A (112̄0) slab of TaVN [P3m1] (film thickness 7.5 Å) was studied in DFT-HSE06 (remark: doubtful: it includes the strain energy of another functional's geometry), where its surface energy equals 2.96 J/m2.
Within DFT (LDA), a (010) slab of arsenopyrite-type FeAsSe (film thickness 5.8 Å) (remark: doubtful: it includes the strain energy of another functional's geometry) is found to have a surface energy of 1.41 J/m2.
A (112̄0) slab of Ca₂LaBiO₆ [R3̄] (film thickness 12.0 Å) was studied in DFT-HSE06, where its surface energy equals 0.89 J/m2.
A (110) slab of CaY₂Se₄ [Imma] (film thickness 5.8 Å) was studied in r2SCAN+rVV10, where its surface energy equals 0.54 J/m2.
Within PET-OMAD-S (machine-learned potential), the (110) surface of NbRu5Al4 [P4/mmm] (4.3 Å film) is found to have a surface energy of 2.40 J/m2.
Within DFT (LDA), a (112̄0) slab of Pb₃Sn₂STe₄ [R3m] (film thickness 4.4 Å) (remark: doubtful: it includes the strain energy of another functional's geometry) is found to have a surface energy of 0.36 J/m2.
Within MACE-MPA-0 (machine-learned potential), the (001) surface of FePTe [P21/c] (13.7 Å film) is found to have a surface energy of 0.80 J/m2.
Within DFT-HSE06, the (11-20) surface of V2AlC [R3m] (8.6 Å film) (remark: doubtful: it includes the strain energy of another functional's geometry) is found to have a surface energy of 2.94 J/m2.
A (110) slab of SrLa₂ [I4/mmm] (film thickness 5.3 Å) was studied in DFT-PBEsol, where its surface energy equals 0.68 J/m2.
Within DFT-PBEsol, a (010) slab of double perovskite Ca₂AlTaO₆ (film thickness 10.8 Å) is found to have a surface energy of 1.53 J/m2.
Within PET-MAD-S 1.6 (machine-learned potential), the (110) surface of ScRhPtZn [F-43m] (4.4 Å film) is found to have a surface energy of 1.51 J/m2.
Within r2SCAN+SOC, the (100) surface of SrPd2Sb [Pnma] (11.6 Å film) (remark: doubtful: it includes the strain energy of another functional's geometry) is found to have a surface energy of 0.99 J/m2.